r²SCAN predicts that AsGeN₂V₄ (#187) has an ω_p of 3.30 eV, a r.m.s. Fermi speed of 2.97 ×10⁵ m/s, a figure of merit ρ_0λ of 15.1 ×10⁻¹⁶ Ω m², a lowest Drude plasma frequency of 2.92 eV, a plasma frequency along the direction where it is highest of 3.48 eV and a resistivity × MFP along the best axis of 12.6 ×10⁻¹⁶ Ω m².

HSE06 gives O₁₄Ru₃Sr₆ (#143) an electron effective mass along the lightest direction of 5.8 m_0, an electron DOS effective mass of 8.2 m_0, an effective density of states for electrons at T = 300 K of 5.8e+20 cm⁻³, a hole effective mass of 40 m_0, an effective mass of holes m_h along the lowest-mass direction of 18 m_0 and a valence-band density-of-states effective mass of 11 m_0.

r²SCAN+rVV10 gives Br₆SmSrTl (#163) an electron effective mass in the ab plane of 1.7 m_0 and a m_e* along c of 1.2 m_0.

r²SCAN gives Lu₂O₁₁Ti₄ (#15) an elastic stiffness constant C11 of 224 GPa, an elastic stiffness constant C12 of 140 GPa, an elastic stiffness constant C13 of 120 GPa, an elastic stiffness constant C22 of 310 GPa, an elastic stiffness constant C23 of 121 GPa and an elastic stiffness constant C33 of 245 GPa.

r²SCAN+rVV10 shifted to the HSE06 gap predicts that F₆HfIn₂ (#164) has an ordinary refractive index at 589 nm of 2.49 and a real part of the refractive index for E ∥ c at 589 nm of 1.69.

r²SCAN gives Al₂La₃Ni₄ (#12) a density of states at the Fermi level of 0.75 per eV per atom.

r²SCAN gives ordered BaMg₁.₅Cd₀.₅ (#194) an average atomic basin volume of barium from Bader analysis of 33.1 Å3, an average atomic basin volume of magnesium from Bader analysis of 25.3 Å3 and an average atomic basin volume of cadmium from Bader analysis of 51.5 Å3.

r²SCAN predicts that sillenite-type bismuth silicon oxide has a r2SCAN gap without SOC of 2.91 eV. Measurements on it find a band gap of 3.2 eV (single crystal).